Calculated properties

Task: estimate the PET-OMAD, Reuss's bound at 300 K (on a structure that the potential relaxed and DFT didn't) result for monoclinic Cd1 Na2 Se4 Sn1 [P2/m].
Answer: KR (300 K, MLIP) 35 GPa

Q: What does a learned potential, Reuss's bound at 300 K, on a structure that the potential relaxed and DFT didn't give for HfWAl [Imma]?
A: The KR (300 K, MLIP) is 166.1 GPa.

Task: estimate the PET-OMAD, Reuss's bound at 300 K (on a structure that the potential relaxed and DFT didn't) result for orthorhombic Li1 N4 Ti3 [Cmmm].
Answer: KR (300 K, MLIP) 228 GPa

Task: estimate the a learned potential, Reuss's bound at 300 K, on a structure that the potential relaxed and DFT didn't result for orthorhombic Ca1 Ge1 N2 [Pna21].
Answer: KR (300 K, MLIP) 80.1 GPa

Q: What does PET-OMAD, Reuss's bound at 300 K, on a structure that the potential relaxed and DFT didn't give for CaRu2P2 [I4/mmm]?
A: The KR (300 K, MLIP) is 81.9 GPa.

Q: What does a learned potential, Reuss's bound at 300 K, on a structure that the potential relaxed and DFT didn't give for Zr5Ge3B [P63/mcm]?
A: The KR (300 K, MLIP) is 137.1 GPa.

Q: What does a learned potential, Reuss's bound at 300 K, on a structure that the potential relaxed and DFT didn't give for orthorhombic Al1 B4 Ni4 [Immm]?
A: The KR (300 K, MLIP) is 207.6 GPa.

Task: estimate the a learned potential, Reuss's bound at 300 K, on a structure that the potential relaxed and DFT didn't result for orthorhombic Ge1 La1 Pd1 [Imm2].
Answer: KR (300 K, MLIP) 84.9 GPa

Q: What does a learned potential, Reuss's bound at 300 K, on a structure that the potential relaxed and DFT didn't give for orthorhombic Er2 Ge6 Ni1 [Amm2]?
A: The KR (300 K, MLIP) is 87.7 GPa.

Q: What does a learned potential, Reuss's bound at 300 K, on a structure that the potential relaxed and DFT didn't give for Heusler DyPd2In?
A: The KR (300 K, MLIP) is 111.3 GPa.

Q: What does a learned potential, Reuss's bound at 300 K, on a structure that the potential relaxed and DFT didn't give for hexagonal Cu1 Hg2 Mg3 Sr3 [P-62m]?
A: The KR (300 K, MLIP) is 31.1 GPa.

Task: estimate the a learned potential, Reuss's bound at 300 K, on a structure that the potential relaxed and DFT didn't result for CaAg4Zn8 [I4/mmm].
Answer: KR (300 K, MLIP) 74 GPa